Simulation summary

r²SCAN+rVV10 predicts that the etch step (*O)3SiF + HCl(g) + NH3(g) → (*O)2SiClF + *OH + NH3(g) (HCl breaking the Si-O back bond, with NH3 as the proton's relay) on α-cristobalite SiO2(101) with 4.9 single silanols per nm² (1.63 nm² cell) (remark: the saddle covers only a later part of the step) has a ZPE correction to the transition-state energy relative to the separated reactants of 0.20 eV.

DFT-r2SCAN predicts that Ti at the coincidence interface of Ir(111) with Ti(0001) (one solute atom per 1.02 nm², with Ti strained 2.7% and 2.7% to fit a 16:13 surface-cell match at 13.9° rotation) (remark: not checked against measurements; an idealized interface, with no sites tried inside the Ti; the interface's composition is only metastable; the conductor would break within itself first) has a fracture-surface segregation energy of a solute in Ir, from a bulk substitutional site to the Ir fracture surface, negative if bound of -0.29 eV.

RPBE//rev-vdW-DF2 gives the surface step CH2CHCH* + O* → CHCHCH* + OH* on the (100) face of rhodium (remark: a lower path, on which other bonds change too, may exist) a barrier height from the separately adsorbed reactants of 1.33 eV.

HSE06 on r²SCAN geometries predicts that an O atom (bonded to 1 In and 3 Zn; 3.47 Å from the defect) at an O vacancy (charge +2; the missing O was bonded to 3 In and 1 Zn; nearest metals In at 2.3 Å, In at 2.4 Å, In at 2.7 Å, Zn at 2.8 Å and Zn at 3.2 Å) in amorphous In-Zn oxide (In:Zn = 1:5) (remark: such values missed their lab check; a learned potential made the glass) has a ¹⁷O C_Q of -2.98 MHz.

DFT-r2SCAN predicts that cubic rocksalt (B1) GaN with magnesium and tungsten substituting 25% and 8.33% of the cations, respectively (zero stress, one Ga32Mg12W4N48 special quasirandom structure (SQS)) (remark: not checked against measurements) has a unit-cell parameter a of 4.274 Å.

rev-vdW-DF2//r²SCAN+rVV10 gives Ta(NMe2)5 adsorbed on bare wurtzite ZnO(10-10) (adsorbed without dissociation, 0.54/nm²) (remark: not checked against measurements) an Ead (negative values indicate attraction to the surface) of -1.84 eV.

r²SCAN + one-dimensional multiphonon theory with HSE06 coupling predicts that C on O's site next to interstitial H in HfZrO4 (Pc) (on the O site with 1 Hf + 2 Zr neighbours at a mean 2.11 Å, net spin 0 μB at charge +3 and 1 μB at charge +2, in a metastable form at charge +2) (remark: it has rearranged away from the named sites; one charge is never the lowest (negative U); from an extrapolated curve; near or past the s-wave limit, so it only shows fast capture; such values missed their lab check badly, and real capture can be far faster) has a direct MPE electron capture cross section at room temperature (initial charge +3) of 5.8e-13 cm².

r²SCAN+rVV10//rev-vdW-DF2 gives the dissociation of adsorbed dihydrido(cyclopentadienyl)aluminium into adsorbed AlH2 and adsorbed cyclopentadienyl on the (110) surface of Al/Ru-terminated RuAl (remark: this method puts whole depositions too far uphill; an adsorbate's ring lies on the surface, and has nearly left its metal; the slab's lower magnetic state isn't used) a ΔEr (each adsorbed species calculated separately) of 0.10 eV.

DD-PBE0 on HSE06 geometries gives a pair made of the Cu interstitial and N replacing O in alpha-Al2O3 (charge +1, spin 1/2, about C1 symmetry, nucleus: Cu with 1 N at 1.90 Å, 5 O at 1.96 to 2.05 Å and 2 Al at 2.22 to 2.25 Å, part of the defect and with the most spin) (remark: transition-metal guests' couplings missed their lab check; much of the isotropic part may be the PAW potential's error; the orbital term is left out, and may be large) an isotropic ⁶³Cu HFCC of -90.4 MHz.

DFT-PBEsol gives the band of the symmetric N-H stretch of hydrogen-bonded NH2 bonded to Si (one mode per cell) at the reacting site after the step Ru(chd)(CO)3 → Ru(chd)(CO)2* + CO (chd = 1,3-cyclohexadiene) on β-Si3N4(0001) with 6.0 NH2 and 6.0 NH per nm² (1.5 nm² cell) (remark: such values missed their lab check in r2SCAN+rVV10; the product may have lower forms) a ν̃_harm of 3403 cm^-1.

PBEsol on HSE06 geometries predicts that a pair made of Si replacing Ga and Li replacing Ga in Ga1 N1 (charge 0, spin 1/2, about Cs symmetry, nucleus: Si with 4 N at 1.73 to 1.79 Å, part of the defect, 5.13 Å from the atom with the most spin) (remark: the isotropic part lacks core polarization) has an A_iso(²⁹Si) of 0.06 MHz and an axial component b of the ²⁹Si hyperfine tensor (A∥ = a + 2b) of -0.15 MHz.

r²SCAN on rescaled PBEsol geometries predicts that cleavage fracture on a (0001) plane decorated with Cr_Co substitutional defects in Co (P6_3/mmc, #194) (Γ_Cr = 4.78 nm⁻² (1 per 4 primitive 2D cells), cell charge q = 0, cleaved between atomic planes spaced by 1.98 Å) (remark: the same calculation in PBEsol missed its lab check) has a relaxed ΔW_sep per Cr atom (bulk-to-surface E_seg, negative if embrittling) of -0.12 eV and a relative change in relaxed cleavage energy compared with the pristine crystal of -2.0 %.